Computed values

Au3AgCu2 [#123]
functional: HISS+SOC
remark: doubtful: it relaxed to a cell whose proportions differ from the given one's by over 8%
atomic volume: 15.5 Å³/atom